First-principles data

Task: estimate the r2SCAN+rVV10 result for Au/Al(111) (single adatom, 3% biaxial compression).
Answer: minimum adatom–Al distance in the ground-state adsorption geometry 2.51 Å, vertical adatom height in the most favourable adsorption site, referenced to the clean surface's outermost atom 1.88 Å, adatom spin moment magnitude (Hirshfeld) at the preferred adsorption site 0.00 μB and energy in the hcp hollow less that in the fcc hollow 0.027 eV